Calculated properties

We ran HSE on the $\mathrm{Mo_{Cu}}$ defect in L12 PtCu$_{3}$ (1 out of 24) and found that its energy of substitution is 1.1 eV.
We ran HISS on the (10-10) surface of TiNiSi (space group P-62m) (5.2 Å film) and found that its work function φ is 3.5 eV.
When the neutral $\mathrm{V_{Al}}$ defect (next to 8 Cu and 4 Ti) in tetragonal TiCu$_{4}$ZnAl$_{2}$ (space group P4/mmm, no. 123) (vs. pure elements, 32 atoms/cell) is calculated with r²SCAN, the formation energy is 2.7 eV.
When the tetragonal LaRhPF(101) surface (space group P4/nmm, no. 129) (film 10.7 angstroms in thickness) is calculated with GGA-PBEsol, the work function φ is 3.9 eV.
We ran HSE on tetragonal Zr$_{5}$VRu$_{4}$ (space group P4/mmm, no. 123) (remark: not the ground state; doubtful) and found that its density of states within about 0.2 eV of the Fermi energy is 0.474 states/eV per atom.
We ran r²SCAN+D3(BJ) on the neutral $\mathrm{H_{i}}$ defect in rhombohedral Pt$_{3}$Te$_{8}$ (space group R$\bar{3}$, no. 148) (33-atom supercell, Te-rich conditions) (remark: doubtful: it includes the strain energy of another functional's geometry) and found that its formation energy is 0.5 eV.
We ran r²SCAN+rVV10 on the neutral $\mathrm{V_{Se}}$ defect (site 4 of 4) in orthorhombic Ta$_{2}$NbMoSe$_{8}$ (space group Imm2, no. 44) (vs. pure elements, 24 atoms/cell) and found that its formation energy is 3.0 eV.
We ran GGA-PBEsol on the tetragonal FrK$_{2}$NbO$_{4}$(100) surface (space group I$\bar{4}$2m, no. 121) (film 9.7 angstroms in thickness) and found that its ionization potential is 5.4 eV.
We ran HSE on the (010) surface of Cu2CdGeS3Te (space group Cm) (7.9 Å film) and found that its calculated E$_{g}$^dir is 2.418 eV.
We ran GGA-PBEsol on the hexagonal Sr$_{3}$RhIn$_{3}$Sn$_{2}$(10$\bar{1}$0) surface (space group P$\bar{6}$2m, no. 189) (film 6.7 angstroms in thickness) and found that its density of states within about 0.2 eV of the Fermi energy is 1.144 states/eV per atom.
When the neutral $\mathrm{V_{O}}$ defect in tetragonal SrCu$_{3}$O$_{4}$ (space group P4/mmm, no. 123) (vs. pure elements, 32 atoms/cell) is calculated with HSE (remark: doubtful: it includes the strain energy of another functional's geometry), the formation energy is 3.6 eV.
When monoclinic ZrSeTe (space group C2/m, no. 12) is calculated with r²SCAN+D3(BJ), the V/N is 28 Å^3/atom.
When the orthorhombic Ti$_{3}$CN$_{2}$(110) surface (space group Cmcm, no. 63) (film 8.0 angstroms in thickness) is calculated with MACE-MPA-0 (machine-learned potential), the surface energy σ is 2.4 J/m^2.
When Ba2PtGa (space group R3m) is calculated with r²SCAN, the density of states within about 0.4 eV of the Fermi energy is 0.870 states/eV per atom.
We ran EAM (force field) on tetragonal MoCo$_{3}$Ni$_{4}$ (space group I4/mmm, no. 139) and found that its V/N is 11 Å^3/atom.
When cubic Ag$_{3}$VSe$_{4}$ (space group P$\bar{4}$3m, no. 215) is calculated with HSE12s, the calculated largest E$_{g}$ near the Fermi energy is 1.714 eV and the calculated energy separation between the highest filled and lowest empty states is 1.714 eV.
When tetragonal Mg$_{4}$HfAg$_{5}$ (space group P4/mmm, no. 123) is calculated with BEEF-vdW, the density of states within about 0.2 eV of the Fermi energy is 0.470 states/eV per atom.
When orthorhombic InGa$_{4}$P$_{2}$N$_{2}$Sb (space group Imm2, no. 44) is calculated with r²SCAN, the V/N is 18 Å^3/atom.
When cubic Ba$_{2}$ScAsO$_{6}$ (space group Fm$\bar{3}$m, no. 225) is calculated with HSE, the calculated largest E$_{g}$ near the Fermi energy is 4.782 eV and the calculated energy separation between the highest filled and lowest empty states is 4.782 eV.
We ran GGA-PBEsol on tetragonal Fe$_{6}$CoPt (space group P4/mmm, no. 123) and found that its lattice constant a is 4.043 angstrom and its c is 5.766 angstrom.
We ran HSE06+D3 on monoclinic SnTeS$_{4}$ (space group C2/m, no. 12) and found that its average layer-to-layer distance is 6.125 angstrom.
When the trigonal Cs$_{2}$ScCoBr$_{6}$(10$\bar{1}$0) surface (space group P$\bar{3}$m1, no. 164) (film 6.6 angstroms in thickness) is calculated with GGA-PBEsol, the net magnetization is 0.2 μB per atom.
When the (10-10) surface of Hf3Co2Zn3 (space group P-62m) (5.8 Å film) is calculated with GGA-PBEsol, the surface energy σ is 2.4 J/m^2.
When LaLu3Cr4C2Si4 (space group Amm2) is calculated with r²SCAN+rVV10, the density of states within about 0.4 eV of the Fermi energy is 0.689 states/eV per atom and the E$_{mix}$ (ref. La$_{2}$Cr$_{2}$CSi$_{2}$ and Lu$_{2}$Cr$_{2}$CSi$_{2}$, both I4/mmm) is 34.85 meV atom⁻¹.
When the rhombohedral GeHfO$_{3}$(11$\bar{2}$0) surface (space group R3m, no. 160) (film 11.5 angstroms in thickness) is calculated with rev-vdW-DF2 (remark: doubtful: it includes the strain energy of another functional's geometry), the surface energy σ is 1.0 J/m^2.
When an ultrathin sheet of trigonal InGeTe$_{3}$ (space group P$\bar{3}$1m, no. 162) (1 monolayer) is calculated with HSE06+D3(BJ) (remark: doubtful), the directional harmonic mean hole mass ⟨1/m$_{h}$*⟩⁻¹ is 0.271 m_e.
We ran HSE on the neutral $\mathrm{V_{Si}}$ defect (site 1 of 8) in triclinic Sn$_{3}$Ge$_{3}$Si$_{8}$ (space group P1, no. 1) (vs. pure elements, 42 atoms/cell) (remark: doubtful: it includes the strain energy of another functional's geometry) and found that its formation energy is 3.8 eV.
We ran HSE on the $\mathrm{B_{C}}$ defect (next to 3 Hf and 3 Nb) in rhombohedral HfTaNb$_{2}$C$_{4}$ (space group R3m, no. 160) (1 out of 16) and found that its energy of substitution is 0.5 eV.
When Sb substituting for Ge (site 3 of 5) in SnGe11 (space group P31m) (1 in 66) is calculated with r²SCAN+rVV10+SOC (remark: doubtful: it includes the strain energy of another functional's geometry), the energy of substitution is 0.6 eV.
When the (001) surface of ReAl12 (space group Im-3) (7.5 Å film) is calculated with HSE12s (remark: doubtful), the work function φ is 3.9 eV.
When Ge substituting for Nb in InNbO4 (space group P2/c) (1 in 4) is calculated with r²SCAN+D3(BJ)-ATM, the net spin magnetization integrated over the cell is 1 μ_B and the maximum local spin moment is 0.339 μ_B.
We ran HSE on the neutral $\mathrm{Pb_{i}}$ defect in monoclinic PbCd$_{5}$S$_{2}$Se$_{4}$ (space group Cm, no. 8) (36-site supercell) and found that its calculated largest E$_{g}$ near the Fermi energy is 0.954 eV and its calculated energy separation between the highest filled and lowest empty states is 0.954 eV.